Computed values

DFT-PBE predicts that the (101̄0) surface of tungsten titanium carbide (WTiC₂) [R3̄m, no. 166] (5.3 Å slab) has a mean nearest-neighbour distance of 1.994 angstrom, a film thickness (nucleus to nucleus) of 4.382 angstrom and a shortest interatomic distance d_min of 1.934 angstrom.
DFT-PBE predicts that the (110) surface of galena (PbS) [Fm3̄m, no. 225] (4.2 Å slab) has a γ_surf of 0.18 J/m2.
DFT (r2SCAN) gives the (001) surface of molybdenum cobalt sulfide (Mo₂CoS₄) [C2/m, no. 12] (10.8 Å slab) a N(E) within ~0.2 eV of E_F of 0.716 states/eV per atom.
DFT-PBE gives a (010) film of titanium platinum silicide (TiPtSi₂) (slab thickness of about 11 Å, surface indexed in the ordered cell) a N(E) within ~0.2 eV of E_F of 0.752 states/eV per atom.